{"compound": "[Ni(HO₂)(H₂O₂)(O₂)(H₂O)₃](aq)", "system": "octahedral, quartet, ligand bound by 2 O and 1 OH, protonated at O ×2 and coordinated O; ligand, in any protonation state: peroxide", "method": "B3LYP-D4/C-PCM with no outer waters", "remark": "a ligand is largely a radical, so the oxidation state is only formal", "shortest bond length from Ni to the ligand's O [Å]": 2.011, "longest bond length from Ni to the ligand's O [Å]": 2.052, "bond length from Ni to the ligand's OH [Å]": 2.179, "shortest bond length from Ni to water [Å]": 2.089, "longest bond length from Ni to water [Å]": 2.115}